[r2SCAN] Ge DB with Ge_2O backbonding near the GeO₂/Ge(001) interface, 0.9 Å into the Ge from interface 1, total charge 0, reaction: among the atoms of Ge-Cl + H2O, a step that breaks Ge-Cl and O-H and forms Ge-O, Ge-Cl, Ge-O and O-H (remark: one path at one site in one model; a more direct path may be much lower; may include a change elsewhere in the stack; more than one step, with one saddle converged; not checked against measurements): transition state (TS) energy with the non-interacting neutral passivated defect and H₂O gas molecule as the reference = 0.33 eV
[HSE06] threefold-coordinated Ga atom with one dangling bond and three N neighbours, near the interface between SiO₂ and the polar faces of GaN, 0.7 Å into the GaN from interface 1, the Ga face, (0001), of GaN against SiO2, total charge 0, reaction: among the atoms of Ga-H + H2O, a step that breaks Ga-H and O-H and forms Ga-O, Ga-H and H-H (remark: one path at one site in one model; a more direct path may be much lower; not checked against measurements): transition state (TS) energy with the non-interacting neutral passivated defect and H₂O gas molecule as the reference = -0.21 eV